Simulation summary

Q: What does DFT-PBEsol give for CsRbPb2Sn2O7 in P3 (+3% uniaxial strain along [1-100]) (remark: doubtful: the cells may differ in a second way, such as a distortion that only some of them made, so their differences needn't come from the stated change)?
A: The total energy per atom referenced to zero strain is 1.400 meV per atom and the applied uniaxial stress (σ > 0 for tension) is 1.400 GPa.

Q: What does DFT-PBE give for TiSnPb2O6 in Pmm2?
A: The CBM effective mass is 0.81 m_0.

Q: What does HSE06@PBE give for GeCN2O in P21 (+1.5% shear strain between [100] and [010])?
A: The calculated bandgap is 5.4 eV.

Task: estimate the Stillinger-Weber (force field) result for Zn5CdSe6 in P3m1 (using the CdZn5S6 cell parameters).
Answer: bulk elastic modulus 154 GPa

Task: estimate the DFT-PBEsol result for RuFe3Si4 in R3 (+1% biaxial strain in the (0001) plane, other dimensions held) (remark: doubtful: the gap is so narrow that the bands may be crossed or inverted).
Answer: calculated minimum direct band gap 0.179 eV

Task: estimate the PET-OMat-S (machine-learned potential) result for BaAl2ZrO6 in P4/mmm.
Answer: mean atomic volume 11 Å3/atom

Q: What does DFT-PBEsol give for W3Ta2CN4 in I4/mmm?
A: The electronic DOS in a window of about ±0.2 eV centered on the Fermi energy is 0.254 states/eV per atom.

Q: What does PET-OMat-S (machine-learned potential) give for Al3GaSc2N6 in C2/m?
A: The Hill shear modulus is 148.9 GPa, the Hill Young's modulus EH is 364.1 GPa, the polycrystalline Poisson's ratio ν (Hill average) is 0.223, the polycrystalline longitudinal sound velocity is 9.562 km s⁻¹, the polycrystalline shear wave velocity is 5.712 km s⁻¹ and the θD from the mean sound velocity is 878.2 K.

Q: What does DFT (LDA) give for open-framework silicon (Si24)?
A: The calculated bandgap is 0.4 eV.
Measurements on it find a band gap of 1.3 eV (orthorhombic o-Si24 (CAS zeolite type), quasidirect, approximate).

Q: What does DFT-PBEsol give for alpha-TeO2 in P41212?
A: The calculated bandgap is 2.5 eV.
In the lab, TeO2 (P41212) shows an optical gap of 3.5 eV.

Task: estimate the r2SCAN+rVV10 result for SnTiBa2O6 in P4/mmm (remark: doubtful: it includes the strain energy of another functional's geometry).
Answer: enthalpy of formation -3.1 eV/atom

Task: estimate the rev-vdW-DF2 result for ZrSSe in P3m1.
Answer: calculated density 4.709 g/cm3, average nearest-neighbor distance 2.608 Å, cell length a 3.709 Å, c-axis length 5.986 Å and average nearest-neighbor distance at the 6-coordinate Zr site 2.631 Å

Q: What does DFT-PBEsol give for an isolated sheet of SnSSe (using the PtSSe cell parameters) (remark: doubtful)?
A: The IP is 5.9 eV.

Task: estimate the DFT-PBEsol result for Hg2SSe in Cm.
Answer: minimum first-shell distance around Se 2.640 Å and longest Se bond length in the first coordination shell 2.663 Å

Q: What does PET-OMAD-S (machine-learned potential) give for Cu5Pt in C2/m (ε_[001] = +1%, uniaxial)?
A: The mean atomic volume is 12 Å3/atom.

Q: What does DFT (LDA) give for PtTiSi2 in Pmma?
A: The cell length a is 6.940 Å, the cell length b is 3.756 Å, the c-axis length is 4.228 Å, the calculated density is 9.014 g/cm3 and the average nearest-neighbor distance is 2.557 Å.